Calculated properties

formula, space group, theory, crystal elongation from the Wulff construction, flatness of the equilibrium crystal shape, proportion of the equilibrium particle surface occupied by the dominant facet type [%], Wulff-averaged surface energy [J/m2], E_form (5 nm NP) [eV/atom], particle sphericity from the Wulff construction
Ni4Ta2O9, "P-3c1, No. 165", r²SCAN+U, 1.04, 1, 41, 1.23, -2.046, 0.92
RbVN2, "Pbca, No. 61", r²SCAN+rVV10, 1, 1.03, 37, 1.46, -0.792, 0.93